We ran PBEsol on Ca3Cu2 (Immm) (remark: without LO-TO splitting) and found that its top zone-centre optical mode is 188 cm⁻¹. When PdNiGe (P4/nmm, No. 129) (+1.5% uniaxial strain along [110], other dimensions held) is calculated with r²SCAN (remark: without LO-TO splitting), the top zone-centre optical mode is 287 cm⁻¹.